First-principles data

gas-phase protolysis of SiCl(CH3)2(N(CH3)2) with HCl to SiCl2(CH3)(N(CH3)2) + CH4 by PW6B95-D3(BJ)//ωB97X-D3(BJ) => reaction enthalpy at 298 K -101.9 kJ/mol
protolysis VOCl3 + HN(CH3)2 → VO(N(CH3)2)Cl2 + HCl (gas phase) by PBE0-D3(BJ)//ωB97X-D3(BJ) (remark: the same calculation in ωB97M-V missed its lab check on transition metals' reaction enthalpies) => reaction enthalpy at 298 K -19.5 kJ/mol
homogeneous gas-phase protolytic reaction between Ti(NH2)3I and NH3 producing Ti(NH2)4 and HI by r2SCAN-D4//ωB97X-D3(BJ) (remark: the same calculation in ωB97M-V missed its lab check on transition metals' reaction enthalpies) => reaction enthalpy at 298 K 97.1 kJ/mol
homogeneous gas-phase protolytic reaction between Ti(OH)Cl3 and H2O producing Ti(OH)2Cl2 and HCl by PW6B95-D3(BJ)//ωB97X-D3(BJ) (remark: the same calculation in ωB97M-V missed its lab check on transition metals' reaction enthalpies) => reaction enthalpy at 298 K 16.1 kJ/mol
homogeneous gas-phase protolytic reaction between W(OH)2F4 and H2O producing W(OH)3F3 and HF by PBE0-D3(BJ)//ωB97X-D3(BJ) (remark: the same calculation in ωB97M-V missed its lab check on transition metals' reaction enthalpies) => reaction enthalpy at 298 K 19.7 kJ/mol
gas-phase reaction Ru(cyclo[CHCHCHCHN])(EtCp) + SiF(OSiH3)3 → Ru(cyclo[CHCHCHCHN])F + Si(OSiH3)3(cyclo[C(CH2CH3)CHCHCHCH]), second reactant: a molecular model of a fluoride; surface modeled: silica by PBE0-D3(BJ)//ωB97X-D3(BJ) (remark: not checked against measurements) => reaction enthalpy at 298 K 388.7 kJ/mol
homogeneous gas-phase protolytic reaction between WOCl4 and PH3 producing WO(PH2)Cl3 and HCl by PW6B95-D3(BJ)//ωB97X-D3(BJ) (remark: the same calculation in ωB97M-V missed its lab check on transition metals' reaction enthalpies) => reaction enthalpy at 298 K 55.2 kJ/mol
gas-phase abstraction Cu(Me-amd) + CH3 → Cu(CH3NC(CH3)NCH2) + CH4, Me-amd: N,N'-dimethylacetamidinate by r2SCAN-D4//ωB97X-D3(BJ) (remark: the same calculation in ωB97M-V missed its lab check on transition metals' reaction enthalpies) => reaction enthalpy at 298 K -130.7 kJ/mol
gas-phase abstraction Pt(CH3)2(cod) + F → Pt(CH2)(CH3)(cod) + HF, cod: 1,5-cyclooctadiene by r2SCAN-D4//ωB97X-D3(BJ) (remark: the same calculation in ωB97M-V missed its lab check on transition metals' reaction enthalpies) => reaction enthalpy at 298 K -171.5 kJ/mol
homogeneous gas reaction Si(CH3)4 + O → Si(CH2)(CH3)3 + OH (abstraction by O) by PW6B95-D3(BJ)//ωB97X-D3(BJ) => reaction enthalpy at 298 K -4.1 kJ/mol
the gas-phase ligand exchange ScH2Cl + SiH4 → ScH3 + SiH3Cl by PBE0-D3(BJ)//ωB97X-D3(BJ) (remark: not checked against measurements) => reaction enthalpy at 298 K 146.2 kJ/mol
gas-phase ligand-exchange reaction NbH2Cl3 + BH3 → NbH3Cl2 + BH2Cl by CCSD(T)//ωB97X-D3(BJ) (remark: not checked against measurements) => reaction enthalpy at 298 K 29.8 kJ/mol
the gas-phase protolysis SiH2Br2 + H2 → SiH3Br + HBr by r2SCAN-D4//ωB97X-D3(BJ) => reaction enthalpy at 298 K 80.2 kJ/mol
homogeneous gas-phase protolytic reaction between SnHCl and H2 producing SnH2 and HCl by PBE0-D3(BJ)//ωB97X-D3(BJ) => reaction enthalpy at 298 K 123.3 kJ/mol
gas-phase silylation Rh(MeCp)(chd) + SiH4 → Rh(SiH3)(chd) + MeCpH, MeCpH: 1-methylcyclopentadiene, chd: 1,3-cyclohexadiene by PW6B95-D3(BJ)//ωB97X-D3(BJ) (remark: not checked against measurements) => reaction enthalpy at 298 K 193.8 kJ/mol
homogeneous gas-phase protolytic reaction between InF3 and HBr producing InBrF2 and HF by PW6B95-D3(BJ)//ωB97X-D3(BJ) => reaction enthalpy at 298 K -83.2 kJ/mol
gas-phase ligand-exchange reaction Zr(CH3)Cl3 + Al(CH3)3 → Zr(CH3)2Cl2 + Al(CH3)2Cl by CCSD(T)//ωB97X-D3(BJ) (remark: not checked against measurements) => reaction enthalpy at 298 K 27.1 kJ/mol
vapor-phase oxidative addition (OA) step RhCl3 + Si2H6 → Rh(SiH3)2Cl3 by CCSD(T)//ωB97X-D3(BJ) (remark: the same calculation in ωB97M-V missed its lab check on transition metals' reaction enthalpies; a ground state's spin is unsure; a species has a lower, rearranged form; an atom bridges the metal and another atom in the product; a species is a high-lying triplet, not what would really form) => reaction enthalpy at 298 K -113.6 kJ/mol
gas-phase ligand-exchange reaction RhH2Cl + BH3 → RhH3 + BH2Cl by r2SCAN-D4//ωB97X-D3(BJ) (remark: not checked against measurements) => reaction enthalpy at 298 K -64.8 kJ/mol
gas-phase reaction cyclo[CH2CH2CHCHCHCHCHCH] → cyclo[CCHCH2CHCHCHCHCH] + H2 by r2SCAN+rVV10//PBE0-D3(BJ) (remark: not checked against measurements; a species has a lower, rearranged form) => reaction enthalpy at 298 K 109.2 kJ/mol
homogeneous gas-phase protolytic reaction between SiCl2I2 and HI producing SiClI3 and HCl by ωB97M-V//ωB97X-D3(BJ) => reaction enthalpy at 298 K 17.8 kJ/mol, Gibbs energy of reaction at 100 °C and 1 bar 20.5 kJ/mol, Gibbs energy of reaction at 200 °C and 1 bar 21.6 kJ/mol, Gibbs energy of reaction at 300 °C and 1 bar 22.8 kJ/mol, Gibbs energy of reaction at 400 °C and 1 bar 24.0 kJ/mol
gas-phase protonolysis Al(CH3CH(CH3)O)(CH3)2 + CH3OH → Al(CH3O)(CH3)2 + CH3CH(CH3)OH by PBE0-D3(BJ)//ωB97X-D3(BJ) => reaction enthalpy at 298 K 1.1 kJ/mol
vapor-phase protonolysis of Rh(Me-amd)(CO)2 with PH3, releasing N,N'-dimethylacetamidine (HMe-amd) and leaving Rh(PH2)(CO)2, HMe-amd: N,N'-dimethylacetamidine, Me-amd: N,N'-dimethylacetamidinate by r2SCAN-D4//ωB97X-D3(BJ) (remark: the same calculation in ωB97M-V missed its lab check on transition metals' reaction enthalpies) => reaction enthalpy at 298 K 88.9 kJ/mol
gas-phase oxidative addition of GeH4 to Ir(acac)(CO)2 to give IrH(GeH3)(acac)(CO)2, acac: acetylacetonate by PW6B95-D3(BJ)//ωB97X-D3(BJ) (remark: the same calculation in ωB97M-V missed its lab check on transition metals' reaction enthalpies) => reaction enthalpy at 298 K -21.4 kJ/mol